Calculated properties

We ran r²SCAN+U ΔSCF, scaled to measurement on orthorhombic CaKP [Pnma, orthorhombic] and found that its estimated energy of the first 4f–5d absorption band of Eu²⁺ is 2.14 eV.
When CuI with 20% CuBr, doped with 10^16.5 cm⁻³ Se, grown at 350 °C with anion share 0.55 is calculated with HSE (33% exact exchange) defect energies with mass action, the log10 p (cm^-3) is 18.91, the decimal logarithm of the compensation charge density in cm⁻³ is 14.88, the decimal logarithm of the solubility in atoms per cubic centimetre is 18.11 and the supersaturation Δμ is -0.200 eV.
When tetragonal ReMo$_{2}$Si$_{6}$ [I4/mmm, tetragonal] is calculated with DFT (r2SCAN), the magnetic moment is 0.00 μB/atom.
When Ce-activated {Lu$_{10}$Ca$_{2}$}[Al$_{4}$Hf$_{2}$Sc$_{2}$](Al$_{12}$)O$_{48}$ is calculated with VASP (PBE), the emission photon energy is 2.631 eV and the phonon broadening at 300 K is 215 meV.
When trigonal Hf$_{2}$PON [P3m1, trigonal] is calculated with hybrid DFT (HSE06), the calculated smallest direct band-gap energy E$_{g}$,dir is 1.92 eV.
We ran HSE06 multiphonon and radiative capture in SRH statistics on Ca in a 10 nm thick Ga$_{18}$In$_{18}$N$_{36}$ layer and found that its log10 of the Shockley–Read–Hall lifetime is -6.64 s.
When a crystal of WS$_{2}$ grown at anion share 0.6 and a temperature of 1100 °C, with tantalum doping of 10^20.5 per cm³ is calculated with HSE06 defect energies in mass action, the log10 p (cm^-3) is 20.50, the decimal logarithm of the solubility in atoms per cubic centimetre is 20.75 and the supersaturation Δμ is -0.180 eV.
We ran DFT (PBEsol) on (111)-oriented germanium with a mixed monolayer (⅓ H, ⅔ CH$_{3}$) under an applied strain of −1.5% (remark: counted from the hydrogen-terminated face) and found that its change in surface stress (Δf) is 0.0132 N/m.
When monoclinic SnGa$_{2}$O$_{4}$Cl$_{2}$ [C2/m, monoclinic] is calculated with r²SCAN+rVV10, the E$_{f}$ is -1.76 eV per atom.
We ran DFT (r2SCAN) on tetragonal Pt$_{2}$YSi$_{2}$ [P4/nmm, tetragonal] and found that its crystal density is 10.38 g/cm³, its energy above the convex hull of competing phases is -63 meV atom⁻¹, its energy of cohesion is 6.12 eV per atom and its N(E$_{F}$) is 0.43 per eV per atom.
When orthorhombic WNb$_{3}$B$_{4}$ [Amm2, orthorhombic] is calculated with DFT (r2SCAN), the crystal density is 9.46 g/cm³, the energy above the convex hull of competing phases is -6 meV atom⁻¹, the energy of cohesion is 7.25 eV per atom and the N(E$_{F}$) is 0.29 per eV per atom.
When trigonal In$_{4}$Ir$_{4}$Sc [P-3m1, trigonal] is calculated with DFT (r2SCAN), the crystal density is 12.90 g/cm³, the energy above the convex hull of competing phases is 27 meV atom⁻¹, the energy of cohesion is 5.13 eV per atom and the N(E$_{F}$) is 0.30 per eV per atom.
We ran DFT (r2SCAN) on orthorhombic TiLi$_{2}$Cs$_{2}$O$_{4}$ [Ibam, orthorhombic] and found that its E$_{f}$ is -2.38 eV per atom.
We ran DFT (r2SCAN) on tetragonal CdLi$_{2}$Cl$_{4}$ [I-42m, tetragonal] (spin-paired calculation) and found that its calculated bandgap energy is 4.65 eV.
When monoclinic IrB$_{3}$S$_{3}$ (11-1) [Cm, monoclinic] is calculated with DFT (r2SCAN) (remark: may be polar), the surface energy per unit area is 1.07 J/m².
When Hf in OFF-type silica with 0 Ge is calculated with our DFT code (PBE-D4), the E$_{b}$(H$_{2}$O) is 57.9 kJ mol⁻¹, the E$_{b}$(CH$_{3}$CN) is 90.3 kJ mol⁻¹, the ρ$_{calc}$ is 1.74 g/cm³ and the pore limiting diameter is 6.0 Å.
When tetragonal BeIr$_{5}$Sc$_{2}$B$_{2}$ [P4/mbm, tetragonal] is calculated with DFT (r2SCAN), the crystal density is 14.16 g/cm³, the energy above the convex hull of competing phases is -51 meV atom⁻¹, the energy of cohesion is 6.87 eV per atom and the N(E$_{F}$) is 0.30 per eV per atom.
When cubic Au$_{2}$LaBa [Fm-3m, cubic] is calculated with DFT (PBE), the crystal density is 9.49 g/cm³, the energy above the convex hull of competing phases is 120 meV atom⁻¹, the energy of cohesion is 3.72 eV per atom and the N(E$_{F}$) is 0.97 per eV per atom.
We ran RPBE on trigonal Zr$_{4}$In$_{2}$N$_{5}$ (0001) [P-3m1, trigonal] and found that its E$_{ads}$(H) from RPBE is 0.88 eV.
We ran DFT (LDA) on hexagonal Ta$_{2}$CuPS$_{2}$ [P6$_{3}$mc, hexagonal] and found that its E$_{f}$ is -0.95 eV per atom.
When tetragonal Al$_{8}$HgAs$_{9}$ [I-4m2, tetragonal] is calculated with DFT (r2SCAN), the crystal density is 4.30 g/cm³, the energy of cohesion is 3.55 eV per atom and the N(E$_{F}$) is 0.416 per eV per atom.
When tetragonal Co$_{2}$Pr$_{2}$Si$_{2}$I [P-4m2, tetragonal] is calculated with r²SCAN, with faces that a learned potential relaxed and DFT didn't, the 5 nm particle formation energy from slabs optimized with a machine learning potential rather than DFT is -0.710 eV per atom.
We ran VASP (PBEsol with hybrid band edges) on ZnTe doped to 10^17 atoms/cm³ with phosphorus and to 10^17.5 atoms/cm³ with sulfur (grown at 900 °C, anion share 0.1) and found that its log10 p (cm^-3) is 17.01, its decimal logarithm of the compensation charge density in cm⁻³ is 14.7 and its supersaturation Δμ is -0.730 eV.
We ran DFT (PBE) on tetragonal Zn$_{4}$Zr$_{3}$Mg$_{2}$ [I4/mmm, tetragonal] and found that its E$_{f}$ is -0.21 eV per atom.